First-principles data

We ran PET-OMat-S (machine-learned potential) on ordered Cs1.25K0.75S0.5Se0.5 in Cm and found that its volume is 44.6 Å³ per atom.